Calculated properties

Formula & Functional & Calculated ε(lowest unoccupied) − ε(highest occupied) [eV] \\
\hline
SrSi2-type BaSi₂ & rev-vdW-DF2 & 0.053 \\